Ge<sub>2</sub>N<sub>4</sub>O<sub>2</sub>PbSi (P1) by HSE06 (remark: doubtful: it includes the strain energy of another functional's geometry) -> enthalpy of mixing ΔH<sub>mix</sub> from the Cm end members GeSiN<sub>2</sub>O and GePbN<sub>2</sub>O -9.108 meV atom⁻¹